Task: estimate the GGA-PBEsol result for orthorhombic Pb3 Se5 Sn2(001) surface [Immm] (10.7 Å thick film).
Answer: surface energy per unit area 0.5 J/m²

Task: estimate the LDA (VWN) result for hexagonal Cu1 Pd3(0001) surface [P6₃/mmc] (8.9 Å thick film) (remark: doubtful: it includes the strain energy of another functional's geometry).
Answer: surface energy per unit area 1.8 J/m²

Q: What does OFR2 give for rhombohedral Au2 Cu1 Zn4(0001) surface [R3̄m] (13.6 Å thick film) (remark: doubtful: it includes the strain energy of another functional's geometry)?
A: The surface energy per unit area is 0.9 J/m².

Q: What does r²SCAN give for the (010) surface of CdZnS2 [Pna21] (11.9 Å film)?
A: The surface energy per unit area is 0.5 J/m².

Task: estimate the LDA result for the (100) surface of Cu2SiS3 [Cmc21] (10.8 Å film) (remark: doubtful: it includes the strain energy of another functional's geometry).
Answer: surface energy per unit area 0.4 J/m²

Task: estimate the GGA-PBEsol result for triclinic Mg1 O3 Ti1(001) surface [P1̄] (10.1 Å thick film).
Answer: surface energy per unit area 0.7 J/m²

Task: estimate the PET-OMat-S (machine-learned potential) result for the (110) surface of MnCo2Ga3 [P4/mmm] (7.8 Å film).
Answer: surface energy per unit area 1.4 J/m²

Q: What does GGA-PBEsol give for the (100) surface of Y3Ir [Pnma] (3.6 Å film)?
A: The surface energy per unit area is 1.3 J/m².

Task: estimate the PET-OMAD-S (machine-learned potential) result for monoclinic ordered Mg₀.₂Cd₀.₂Zn₀.₆Te(010) surface [Cm] (4.4 Å thick film).
Answer: surface energy per unit area 0.3 J/m²

Q: What does SevenNet-l3i5 (machine-learned potential) give for the (10-10) surface of RuB [P63/mmc] (12.3 Å film)?
A: The surface energy per unit area is 2.0 J/m².

Task: estimate the GGA-PBEsol result for hexagonal Na1 P1 Rb2(101̄0) surface [P6₃/mmc] (18.2 Å thick film).
Answer: surface energy per unit area 0.4 J/m²

Q: What does r²SCAN+SOC give for trigonal Au2 Ba1 La1 Sn2(112̄0) surface [P3̄m1] (9.6 Å thick film) (remark: doubtful: it includes the strain energy of another functional's geometry)?
A: The surface energy per unit area is 0.8 J/m².